First-principles data

Compound, Space group, Theory, Remark, Result
Cs3NbTe2S2, Fmm2, r²SCAN+rVV10, -, bulk over shear modulus 2.92; longitudinal sound speed 2.29 km/s; transverse sound speed 1.11 km/s; mean sound speed 1.25 km/s; Debye temperature 107 K; minimum lattice thermal conductivity 0.21 W/(m K)
SrCd2Ge2, I4/mmm, r2SCAN, "metallic, and in good metals electrons carry most of the heat", bulk over shear modulus 3.23; longitudinal sound speed 3.47 km/s; transverse sound speed 1.63 km/s; mean sound speed 1.83 km/s; Debye temperature 189 K; minimum lattice thermal conductivity 0.45 W/(m K)
Y3Cu2Ga, "P-3m1, #164", r2SCAN, -, volume 21.6 Å³ per atom
ScZrS3, "P-6c2, #188", r2SCAN, -, colour CIELAB (L*) 54; colour CIELAB (a*) -1; colour CIELAB (b*) -6; colour CIELAB (C*) 6
RbNbBr3Cl3, "R3m, #160", r²SCAN+rVV10, -, field gradient Vzz (Rb) 0.35 ×10²¹ V/m²; field gradient's asymmetry (Rb) 0.00; quadrupole coupling size (Rb) 1.14 MHz; highest NQR line (Rb) 0.571 MHz; field gradient Vzz (Nb) 0.095 ×10²¹ V/m²; field gradient's asymmetry (Nb) 0.00
Mg3In2Al, "Cmmm, #65", r2SCAN, -, nearest neighbours (Mg–In) 3.05 Å; nearest neighbours (Mg–Al) 3.08 Å
Pd6InSb, "P4/mmm, #123", r2SCAN, -, states at the Fermi level per eV per atom of its element (Pd 4d) 0.14; states at the Fermi level per eV per atom of its element (In 5s) 0.093; states at the Fermi level per eV per atom of its element (In 5p) 0.061; states at the Fermi level per eV per atom of its element (Sb 5s) 0.004; states at the Fermi level per eV per atom of its element (Sb 5p) 0.14
CuMoTeO6, P-421m, r²SCAN+rVV10, -, volume 12.8 Å³ per atom